DFT results

gaseous WO2Cl2, name: dichlorodioxotungsten by ωB97X-D3(BJ) → zero-point vibrational energy 0.255 eV, minimum harmonic frequency ω_min 117 cm^-1, highest ν_harm 1093 cm^-1
gaseous InMe2(AsH3), name: (arsine)dimethylindium by ωB97X-D3(BJ) → zero-point vibrational energy 2.565 eV
gaseous ScBr2(NH2)⁻, doublet, anion of: amidodibromoscandium by ωB97X-D3(BJ) → zero-point vibrational energy 0.676 eV, minimum harmonic frequency ω_min 55 cm^-1, highest ν_harm 3635 cm^-1
gaseous BiBr2, name: bismuth dibromide by ωB97X-D3(BJ) → zero-point vibrational energy 0.035 eV
gaseous Au(OH)⁻, doublet, anion of: hydroxogold by ωB97X-D3(BJ) → zero-point vibrational energy 0.309 eV
gaseous GeF3Cl⁺, doublet, cation of: chlorotrifluorogermane by ωB97X-D3(BJ) → zero-point vibrational energy 0.227 eV, minimum harmonic frequency ω_min 85 cm^-1, highest ν_harm 866 cm^-1
gaseous CoF(CO)⁺, quartet, cation of: carbonylfluorocobalt by ωB97X-D3(BJ) → zero-point vibrational energy 0.263 eV, minimum harmonic frequency ω_min 87 cm^-1, highest ν_harm 2384 cm^-1
gaseous InH2(NHMe)⁺, doublet, cation of: dihydrido(methylamido)indium by ωB97X-D3(BJ) → zero-point vibrational energy 1.764 eV
gaseous Ga(NCO)2⁻, singlet, anion of: bis(isocyanato)gallium by ωB97X-D3(BJ) → zero-point vibrational energy 0.684 eV, minimum harmonic frequency ω_min 32 cm^-1, highest ν_harm 2296 cm^-1
gaseous HfCpMe2⁺, singlet, cation of: (cyclopentadienyl)dimethylhafnium by ωB97X-D3(BJ) → zero-point vibrational energy 4.187 eV
gaseous MoCl2(NMe2)⁻, quintet, anion of: dichloro(dimethylamido)molybdenum by ωB97X-D3(BJ) → zero-point vibrational energy 2.244 eV
gaseous c-C3F6O, name: hexafluoropropylene oxide by ωB97X-D3(BJ) → zero-point vibrational energy 1.076 eV